Computed values

At the r²SCAN+rVV10 level, zinc- and tungsten-codoped wurtzite AlN, with 25% and 8.33% of cation sites occupied, respectively (cell and ions relaxed to zero stress, single Al32Zn12W4N48 SQS cell) (remark: the gap is narrow, which makes responses unsure) shows an average Born dynamical charge of Al transverse to the c axis of 2.66 e, a mean Z*33 of Al (3 ∥ c) of 2.80 e, an average Born dynamical charge of W transverse to the c axis of 3.55 e, a mean Z*33 of W (3 ∥ c) of 4.21 e, an average Born dynamical charge of Zn transverse to the c axis of 1.87 e and a mean Z*33 of Zn (3 ∥ c) of 2.02 e.

According to r²SCAN+rVV10, Hf0.5Zr0.5O2 in the monoclinic P21/c phase with cation-site fractions of 6.25% Al and 3.12% Si and a compensating O-site vacancy fraction of 1.56% (cell and ions relaxed to zero stress, single Zr15Hf14Al2SiO63 SQS cell) has a mean Born effective charge on Al atoms of 3.39 e, a mean Born effective charge on Hf atoms of 5.10 e, a mean Born effective charge on Zr atoms of 5.19 e, a mean Born effective charge on Si atoms of 3.72 e and a mean Born effective charge on O atoms of -2.54 e.